First-principles data

Q: What does B2GP-PLYP-D3(BJ)//ωB97X-D3(BJ) give for the gas-phase dissociative electron attachment e⁻ + BCl2(dmp) → BCl2⁻ + dmp (dmp: 3-dimethylaminopropyl) (remark: not checked against measurements)?
A: The thermodynamic energy threshold E$_{thr}$ at 0 K is 4.12 eV.

Task: estimate the ωB97M-V//ωB97X-D3(BJ) result for the dissociative (e,2e) reaction of gas-phase SiHF$_{2}$ leading to neutral SiHF and the F⁺ ion (remark: not checked against measurements).
Answer: thermodynamic energy threshold E$_{thr}$ at 0 K 22.47 eV

Q: What does PBE0-D3(BJ)//ωB97X-D3(BJ) give for the gas-phase DEA process e⁻ + Mn(OAc) → Mn + OAc⁻ (remark: not checked against measurements)?
A: The thermodynamic energy threshold E$_{thr}$ at 0 K is 0.75 eV.

Task: estimate the ωB97M-V//ωB97X-D3(BJ) result for the gas-phase dissociative electron attachment e⁻ + SnCl3(NEtMe) → SnCl2(NEtMe) + Cl⁻ (remark: not checked against measurements).
Answer: thermodynamic energy threshold E$_{thr}$ at 0 K -0.28 eV